Calculated properties

SnGeO4 in Cmmm, #65, (010) face, 6.6 Å film
functional: SCAN
valence band maximum below the vacuum level: 8.08 eV

KLaTi2O6 in I-42m, #121, (100) face, 8.2 Å film
functional: PBEsol
valence band maximum below the vacuum level: 6.14 eV

MgSnP2 in I-42d, (110) surface, 4.2 Å film
functional: PBE
valence band maximum below the vacuum level: 5.68 eV

B2 potassium chloride in Pm-3m, #221, (110) face, 10.8 Å film
functional: HSE06@PBE
valence band maximum below the vacuum level: 6.58 eV
measured: KCl (Fm-3m): ionisation energy 8.72 eV (photoelectric threshold)

Sb2S3 in Pnma, sheet, 1 layer
functional: r²SCAN
valence band maximum below the vacuum level: 5.54 eV

chalcopyrite silver indium sulfide in I-42d, #122, (110) face, 8.4 Å film
functional: r²SCAN
valence band maximum below the vacuum level: 6.09 eV

Bi2Sb2Se3Te3 in Pm, #6, sheet, 2 layers
functional: PBE+D3(BJ)
remark: doubtful
valence band maximum below the vacuum level: 5.02 eV

tin dioxide in P3121, #152, (0001) face, 10.4 Å film
functional: PBEsol
valence band maximum below the vacuum level: 7.34 eV
measured: SnO2 (P42/mnm): ionisation energy 7.9 eV (valence band maximum relative to vacuum)

MgZn4SSe4 in R3m, #160, (11-20) face, 8.0 Å film
functional: HSE06
valence band maximum below the vacuum level: 6.49 eV

indium arsenide in Pa-3, #205, (001) face, 7.5 Å film
functional: PBEsol
remark: doubtful: the cells may differ in a second way, such as a distortion that only some of them made, so their differences needn't come from the stated change
valence band maximum below the vacuum level: 5.16 eV
measured: InAs (F-43m): ionisation energy 5.3 eV (photoemission threshold)

orthorhombic perovskite calcium manganite, (100) face, 5.4 Å film
functional: LDA
remark: not the ground state
valence band maximum below the vacuum level: 5.50 eV

CdZn4SSe4 in Imm2, (100) surface, 8.2 Å film
functional: PBE+D3
valence band maximum below the vacuum level: 5.89 eV

AlBNSb in R3m, (11-20) surface, 6.8 Å film
functional: LDA
valence band maximum below the vacuum level: 4.53 eV

SnBiSbTe4 in R3m, #160, sheet, 2 layers
functional: rev-vdW-DF2
remark: doubtful
valence band maximum below the vacuum level: 4.96 eV

GaAlB2N4 in P3m1, #156, (11-20) face, 5.7 Å film
functional: PBE0@PBE
valence band maximum below the vacuum level: 6.31 eV

InGa3Sb4 in R3m, #160, (11-20) face, 4.5 Å film
functional: PBE
valence band maximum below the vacuum level: 4.83 eV